{"compound": "cyclo[C(CH2CH3)(SiH2)CHCHCHCH]* → EtCp* + SiH2* on Si-terminated CoSi2(111)", "method": "rev-vdW-DF2", "C-Si distance in the transition state (breaking bond) [Å]": 2.73, "magnitude of the transition state's imaginary frequency (rigid slab) [cm-1]": 134, "net Bader charge on the adsorbate in the transition state [e]": -0.31, "zero-point correction to the forward barrier [eV]": -0.03}
{"compound": "CaNi2P2", "space_group": "I4/mmm", "system": "crystal structure from r2SCAN", "method": "HSE06 + Boltzmann transport with a constant mean free path", "remark": "not checked against measurements", "transverse orbital magnetoresistance Δρ/ρ (averaged over three axes, with field times mean free path at 100 T nm) [%]": 0.34, "transverse orbital magnetoresistance Δρ/ρ (averaged over three axes, with field times mean free path at 1000 T nm) [%]": 15, "longitudinal orbital magnetoresistance Δρ/ρ (averaged over three axes, with field times mean free path at 100 T nm) [%]": 0.17, "longitudinal orbital magnetoresistance Δρ/ρ (averaged over three axes, with field times mean free path at 1000 T nm) [%]": 9.5}
{"compound": "amorphous phase of In-Ga-Zn-O with 4:2:3 cation stoichiometry", "system": "O atom (bonded to 1 In and 2 Zn; to 1 In and 3 Zn without the defect; 1.78 Å from the defect) at interstitial H (charge -1; as a hydroxyl; nearest metals In at 2.3 Å, Zn at 2.5 Å, In at 2.6 Å, Zn at 2.8 Å and In at 2.9 Å)", "method": "r²SCAN", "remark": "not checked against measurements; a learned potential made the glass; metals trap two of the electrons, and in HSE06 such forms are almost never as stable as charge +1; includes a lasting rearrangement of the glass; without the cell's charged background, about 0.2 eV higher per unit of positive charge; with the core hole its sign may differ", "initial-state O 1s binding-energy shift (relative to its element's mean in the defect-free film) [eV]": -0.60, "initial-state O 1s binding-energy shift (relative to the same atom without the defect) [eV]": -0.20}
{"compound": "gas-phase reaction Te(nPr)2 → TeH(nPr) + propene", "method": "CCSD(T)//PBE0-D3(BJ)", "remark": "not checked against measurements", "reaction enthalpy at 298 K [kJ/mol]": 88.3}